[PBEsol on r²SCAN geometries] cobalt disilicide in Fm3̄m, Pt-on-Co substitution (remark: not checked against measurements): E_sol(Pt), μ_Pt = E_bulk(Pt), μ_Co = E_bulk(Co) = 0.18 eV